Computed values

DFT (PBEsol) run on In4Cs4PoTe3 (I4mm, No. 107) (remark: without LO-TO splitting) finished: top zone-centre optical mode = 109 cm^-1